When Ru(CH₂)(ads) on Ru(0001) is calculated with rev-vdW-DF2 (remark: this method missed its lab check), the formation energy (against Ru(s), CH4(g) and H2(g)) is 1.95 eV. We ran optB88-vdW//rev-vdW-DF2 on HCO(ads) on Mo(111) (remark: the same calculation in rev-vdW-DF2 missed its lab check) and found that its formation energy (against CH4(g), H2O(g) and H2(g)) is 0.73 eV.